Computed values

Q: What does TASK give for an O vacancy with added NH near the interface of amorphous SiO2 on amorphous InGaZnO4 (1.3 Å into the amorphous InGaZnO4 from interface 1) (remark: one site in one model; a metastable level in HSE06; the glass itself may hold the carrier; the passivant doesn't stay bonded at the defect; includes a wider rearrangement of the stack; the same calculation in HSE06 missed its lab check)?
A: The transition level above valence band of amorphous InGaZnO4 (+3/+2) is 0.33 eV and the transition level above valence band of amorphous InGaZnO4 (+2/+1) is 0.35 eV.

Q: What does TASK give for an O vacancy with added SH near the interface of amorphous Al2O3 on amorphous InGaZnO4 (0.6 Å into the amorphous Al2O3 from interface 1) (remark: one site in one model; one charge is only metastable; the glass itself may hold the carrier; the passivant doesn't stay bonded at the defect; includes a wider rearrangement of the stack; the same calculation in HSE06 missed its lab check)?
A: The transition level above valence band of amorphous InGaZnO4 (+2/+1) is -0.23 eV.

Q: What does HISS give for oxygen vacancy near the a-HfO2/a-InGaZnO4 interface (z = 2.7 Å into a-InGaZnO4 (z = 0 at interface 1), bonding neighbors: 1 Ga, 1 In, 1 Zn) (remark: one site in one model; the glass itself may hold the carrier; a lower structure may be missing; the same calculation in HSE06 missed its lab check)?
A: The transition level above valence band of amorphous InGaZnO4 (+2/0) is 3.39 eV.